Q: What does OFR2 give for an Ag dopant on a Mo site in MoIr₃ [P6₃/mmc] (1 in 6)?
A: The density of states within about 0.4 eV of the Fermi level is 0.633 states/eV per atom.

Task: estimate the vdW-DF-cx result for a Co dopant on a Ni site (site 1 of 2) in HfMoNi₆ [P-6m2] (1 in 18).
Answer: density of states within about 0.4 eV of the Fermi level 0.748 states/eV per atom

Task: estimate the TM result for a neutral Se-site vacancy in TaSnS₂Se₂ [P-3m1] (24-atom cell).
Answer: density of states within about 0.4 eV of the Fermi level 0.257 states/eV per atom

Task: estimate the r2SCAN-L result for Mg14AgIn [P4/mmm].
Answer: density of states within about 0.4 eV of the Fermi level 0.420 states/eV per atom

Task: estimate the rVV10 result for a P dopant on a Se site (next to 1 Hf and 2 Ta) in TiHf₂TaSe₈ [C2/m] (1 in 24).
Answer: density of states within about 0.4 eV of the Fermi level 0.371 states/eV per atom

Q: What does HISS give for Mo substituting for Ta in TaCr2 [Fd-3m] (25% Mo)?
A: The density of states within about 0.4 eV of the Fermi level is 0.657 states/eV per atom.

Task: estimate the r2SCAN result for a Co dopant on an Al site in Cu2Sb-type manganese aluminum germanide (25% Co).
Answer: density of states within about 0.4 eV of the Fermi level 0.427 states/eV per atom, spin polarisation near the Fermi level 3.35 %, net spin moment of the cell 10.96 μB and largest spin moment on one atom 2.557 μB

Q: What does HSE06 give for Ni₄InSn₆ [I-42m]?
A: The density of states within about 0.4 eV of the Fermi level is 0.382 states/eV per atom.

Task: estimate the r2SCAN+D3(BJ) result for a Si dopant on an In site in rock-salt indium arsenide [Fm-3m] (25% Si).
Answer: density of states within about 0.4 eV of the Fermi level 0.388 states/eV per atom

Task: estimate the HSE06 result for a neutral Ca-site vacancy in SrCaAuAl [Amm2] (24-atom cell).
Answer: density of states within about 0.4 eV of the Fermi level 0.603 states/eV per atom

Q: What does PBEsol give for a neutral In-on-Pd antisite in PtPd₄InGe [P4/mmm] (28-atom cell)?
A: The density of states within about 0.4 eV of the Fermi level is 0.223 states/eV per atom.

Task: estimate the r2SCAN result for a Cu dopant on an Ag site in YAgIn₅ [P4/mmm] (1 in 4).
Answer: density of states within about 0.4 eV of the Fermi level 0.392 states/eV per atom

Task: estimate the HSE06 result for Ta₇Mo [R-3m].
Answer: density of states within about 0.4 eV of the Fermi level 0.896 states/eV per atom

Q: What does HISS give for HfZr₃P₄ [Pm-3m]?
A: The density of states within about 0.4 eV of the Fermi level is 0.354 states/eV per atom.

Task: estimate the vdW-DF2 result for Sr₂Ag₄ZnAl₃ [P-4m2].
Answer: density of states within about 0.4 eV of the Fermi level 0.548 states/eV per atom

Q: What does OFR2 give for a Lu dopant on an Y site in YNi₂Zn₃ [P6/mmm] (1 in 6)?
A: The density of states within about 0.4 eV of the Fermi level is 0.591 states/eV per atom.

Task: estimate the HSEsol result for a neutral As-site vacancy (site 2 of 4) in Ta₃MoAs₄P₄ [Cm] (36-atom cell).
Answer: density of states within about 0.4 eV of the Fermi level 0.142 states/eV per atom

Q: What does r2SCAN+SOC give for a neutral Mo-site vacancy in WMoAl₂ [P4mm] (32-atom cell)?
A: The density of states within about 0.4 eV of the Fermi level is 0.455 states/eV per atom.

Task: estimate the r2SCAN result for a neutral Fe-on-Hf antisite (next to 12 Fe, 3 Ga and 1 Hf) in Hf₃Fe₈Ga [Cm] (36-atom cell).
Answer: density of states within about 0.4 eV of the Fermi level 0.604 states/eV per atom, spin polarisation near the Fermi level -23.30 %, net spin moment of the cell 50.88 μB and largest spin moment on one atom 3.025 μB

Task: estimate the PBEsol result for a Bi dopant on a Te site in PdTe (palladium monotelluride) [R3m] (16.7% Bi).
Answer: density of states within about 0.4 eV of the Fermi level 0.391 states/eV per atom

Task: estimate the r2SCAN+D3(BJ) result for MgZnScAs₂ [P3m1].
Answer: density of states within about 0.4 eV of the Fermi level 0.439 states/eV per atom

Task: estimate the r2SCAN+rVV10 result for a Pt dopant on a Ni site (site 3 of 3) in Fe₆CoNi₃ [P4mm] (8.33% Pt).
Answer: density of states within about 0.4 eV of the Fermi level 0.709 states/eV per atom, spin polarisation near the Fermi level -64.92 %, net spin moment of the cell 82.45 μB and largest spin moment on one atom 2.985 μB

Task: estimate the PBEsol result for the neutral Sb self-interstitial in Pd₇InSb₂As₂ [C2/m] (48-atom cell).
Answer: density of states within about 0.4 eV of the Fermi level 0.343 states/eV per atom

Task: estimate the MVS result for Ti₂PSb [P6₃/mmc].
Answer: density of states within about 0.4 eV of the Fermi level 0.430 states/eV per atom